According to HSE06@PBE, the (1 1 0) surface of LiSi2N3 (Cmc21) (4.6-Å-thick slab) has a calculated smallest direct gap of 4.765 eV.
At the PBE+D3(BJ) level, the (11-20) surface of Cd2AsBr (P3m1) (8.9-Å-thick slab) shows a calculated smallest direct gap of 0.973 eV.